According to r2SCAN meta-GGA, BaAgCd2F8 (P-1) has an effective mass mn* for electrons 4° away from the c axis of 23 m_0 and an electron mass in a direction 7° away from the perpendicular to the b–c plane of 31 m_0.
At the r2SCAN meta-GGA level, Ga2(SeO3)3 (P63/m) shows an electron eff. mass (ab plane) of 0.72 m_0 and an electron effective mass along c of 0.50 m_0.